DFT results

formula; symmetry; theory; result
Ca2CoOsSi2; P-4m2, tetragonal; r²SCAN; "G 51 GPa; elastic modulus (E) 124 GPa"
CdZn4O5; I-4, tetragonal; HSE06+D3; calculated bandgap energy 2.01 eV